First-principles data

At the MACE-MPA-0 (machine-learned potential) level, hexagonal CuGdSi in P6_3/mmc, No. 194 ((10-10)-plane biaxial strain: -4.5%) shows a V/N of 18.0 Å3/atom.